Calculated properties

Formula & Symmetry & Case & Theory & Result \\
\hline
Bi$_{2}$PdPt & P-3m1, No. 164 & - & r2SCAN & lattice constant a 4.333 Å; length of lattice vector c 5.629 Å; calculated density 13.05 g/cc; nearest-neighbor distance averaged over all atoms 2.835 Å; mean interatomic distance between palladium and its 8 nearest neighbouring atoms 2.868 Å \\
Cu$_{3}$Pd$_{13}$ & Amm2, No. 38 & Pt$_{\mathrm{Pd}}$ defect (site 3 of 7), 1 in 26 & r2SCAN & lattice constant a 7.699 Å; cell length b 7.721 Å; length of lattice vector c 7.731 Å; average nearest-neighbor distance at the 12-coordinate dopant site 2.723 Å; atomic volume change ΔΩ/Ω$_{0}$ 0.072 % \\
Au & Fm-3m, No. 225 & Ir$_{\mathrm{Au}}$ defect, 1 in 27 & r2SCAN & lattice constant a 4.113 Å; average nearest-neighbor distance at the 12-coordinate dopant site 2.884 Å; atomic volume change ΔΩ/Ω$_{0}$ -0.740 % \\
AlCu$_{2}$Ti & Fm-3m, No. 225 & Ga$_{\mathrm{Al}}$ defect, 1 in 8 & r2SCAN & lattice constant a 5.979 Å; average nearest-neighbor distance at the 8-coordinate dopant site 2.604 Å; atomic volume change ΔΩ/Ω$_{0}$ -0.113 % \\